DFT results

With LAK on r2SCAN geometries, we obtain for an O atom (bonded to 2 Ga and 2 Zn; 2.94 Å from the defect) at interstitial H (charge -1; as a hydroxyl; nearest metals Ga at 2.3 Å, Ga at 2.3 Å, Zn at 2.4 Å, Zn at 2.5 Å and In at 3.2 Å) in amorphous InGaZnO4 cooled from the melt at 270 K/ps (remark: such values missed their lab check; a learned potential made the glass; metals trap two of the electrons, and in HSE06 such forms are almost never as stable as charge +1; includes a lasting rearrangement of the glass) an electric quadrupole coupling constant C_Q of the O-17 nucleus of -3.35 MHz.

Calculations on the cleavage of the Si–N bond in the silicon nitride model cluster SiF3-NHSiH3 by aqueous OH⁻ in the presence of N(CH3)4⁺ (3 extra explicit H2O, [preassociated etchant] = 1 M, associative mechanism) with ωB97M-V/C-PCM//B3LYP-D4 (remark: this method missed its lab check) yield a product-complex free energy at 25 °C, referenced to the free reactants of -111.5 kJ/mol.

Calculations on the reaction Ta((CH3)3CN)(N(CH3)2)* → Ta((CH3)3CN)* + N(CH3)2* on N-terminated ε-TaN(10-11) with RPBE//rev-vdW-DF2 (remark: this method puts whole depositions too far uphill) yield a reaction energy E_rxn, non-interacting separate adsorbates of 0.38 eV.

Calculations on the gas-phase dissociative electron attachment e⁻ + TiCpCl3 → TiCpCl2 + Cl⁻ with PBE0-D3(BJ)//ωB97X-D3(BJ) (remark: not checked against measurements) yield a reaction threshold energy from thermochemistry at 0 K of 0.03 eV.

Calculations on a Zn atom (bonded to 4 O; 3.84 Å from the defect) at interstitial H (charge +1; as a hydroxyl; nearest metals Zn at 2.4 Å, In at 2.8 Å, Zn at 2.8 Å, Zn at 2.8 Å and In at 2.9 Å) in amorphous indium-zinc oxide (1:5 In:Zn) with LAK on r2SCAN geometries (remark: such values missed their lab check; a learned potential made the glass; includes a lasting rearrangement of the glass) yield a ⁶⁷Zn NMR quadrupolar coupling parameter C_Q of -24.6 MHz.

With r2SCAN+rVV10//rev-vdW-DF2, we obtain for the reaction Al(iPr-amd)(C2H5)2* → Al(iPr-amd)(C2H5)* + C2H5* on Al-terminated θ-CuAl2(001) (iPr-amd: N,N'-diisopropylacetamidinate) (remark: this method puts whole depositions too far uphill) a reaction energy E_rxn, non-interacting separate adsorbates of -0.39 eV.

Calculations on the reaction WCl4* + H2 → WHCl3* + HCl on amorphous Al2O3 with 7.2 OH per nm², carrying the product of O-H* + WCl5 → O-WCl4* + HCl (1.11 nm² cell) with r2SCAN+rVV10 (remark: one patch of a glass that a learned potential made; the precursor's own reaction is doubtful; the slab has a lower form) yield a dTS(H–Cl) of the bond formed in the reaction of 1.66 Å, a dTS(W–H) of the bond formed in the reaction of 1.87 Å, a H-H distance at the transition state, for a bond that the reaction breaks of 0.91 Å, a dTS(W–Cl) of the bond cleaved in the reaction of 3.15 Å, a minimum possible magnitude of the transition state's imaginary frequency of 199 1/cm and a zero-point energy difference between the transition state and the separated reactants of 0.13 eV.

With TASK on r2SCAN geometries, we obtain for F-43m 3C-SiC with 1.56% N occupancy of the Si site (7.6×10²⁰ cm⁻³) (periodically repeated neutral impurity with 3m point symmetry, at the pure host's r2SCAN lattice constants, SOC not included) (remark: not checked against measurements; one dopant per cell can't show mixed charge states) a host-band free-carrier density normalised to the dopant density of 0.00.

With DFT (r2SCAN), we obtain for interstitial hydrogen next to selenium at a substitutional site in diamond cubic Si [Fd-3m] (net spin moment: 0 μB for charge +1, 1 μB for charge 0) (remark: depends on the cell's size; such values missed their lab check) an emission bandwidth at 0 K for hole capture by a center of charge 0 of 0.06 eV.

With RPBE, we obtain for the Σ9 (114)[1-10] symmetric tilt grain boundary in CsCl-type IrAl (remark: not checked against measurements) a γGB of 1.142 J/m^2.

Calculations on an F atom (bonded to C; one of 3 alike) of intact adsorbed CF3COOH on bare Mo(110) slab (coverage 0.89 × 10¹⁴ cm⁻²) with r2SCAN on r2SCAN+rVV10 geometries yield a Bader effective charge of fluorine in the ground state of -0.67 e, a F Bader charge (core-hole state, incl. hole charge) of 0.05 e, a Bader electrons gained by the adsorbate upon core-hole creation (overestimates the charge transfer) of 0.37 and a difference between the highest and lowest initial-state F 1s shifts of like atoms of 0.13 eV.

With transition-state theory on optB88-vdW//r2SCAN+rVV10, we obtain for the reaction O-H* + Hf(NMe2)4 → O-Hf(NMe2)3* + HNMe2 (Hf(NMe2)4 = tetrakis(dimethylamido)hafnium) at a full inhibitor layer of aniline (bound by aniline + OH* → C6H6N* + H2O; 2.7 per nm²), less one molecule per cell, on a-TiO2 (4.1 OH/nm²) (10 Pa gas pressure, 1.46 nm² cell) (remark: not checked against measurements; from a constrained structure, not a true saddle; one patch of a glass that a learned potential made; with estimated vibrations) an Arrhenius activation energy for reaction from the adsorbed state (250 °C) of 0.68 eV, a common logarithm of the forward reaction rate coefficient (per second, from the adsorbed state) at 250 °C of 6.6, a lg(k_rev/s⁻¹), T = 250 °C of -0.6 and a log10 of the reaction probability at 250 °C of 0.0.

Calculations on about 10 Å of melt-quenched Ta3SiN2 sandwiched between fcc Rh(111) contacts (lowest total energy of 3 small trial structures, bottom layer first, close-packed directions parallel, both leads aligned with one another) with DFT (r2SCAN) (remark: this method missed its lab check; a learned potential made the glass; the parted faces rebuild) yield a relaxed separation work at the cut weakest under rigid separation of 3.44 J/m^2.

Calculations on atomic H adsorbed on bare hexagonal La2O3(0001) (coverage of 0.83 × 10¹⁴ cm⁻²) with r2SCAN+rVV10 yield a shortest H_ads–O_surf bond distance of 0.97 Å.

Calculations on the aqueous cleavage of the Ga-P bond of Ga(OH)2(H2O)-PH2 (a cluster model of GaP) by water (6 further explicit waters, in pure water, hydrolysis) with r2SCAN-D4/SMD//B3LYP-D4 (remark: this method missed its lab check; the metal has fewer neighbors than in many solids, so may react far more easily than its film; the metal may hold too few waters; ωB97M-V's barriers on metals are below measured ones) yield an overall free-energy barrier ΔG‡ (25 °C, largest climb from the reactants or any earlier minimum) of 51.4 kJ/mol and a per-bond log10 TST rate (rate in s⁻¹) in water alone at T = 25 °C of 3.8.

With DD-r2SCAN + one-dimensional multiphonon theory with HSE06 coupling, we obtain for a germanium dopant on an aluminum site in wurtzite AlN (net spin moment: 0 μB for charge +1, 1 μB for charge 0) (remark: one charge is never the lowest (negative U); from an extrapolated curve; other routes probably dominate; near or past the s-wave limit, so it only shows fast capture; such values missed their lab check badly, and real capture can be far faster) a direct multiphonon electron capture cross-section at 300 K, charge state +1 of 3.9e-13 cm².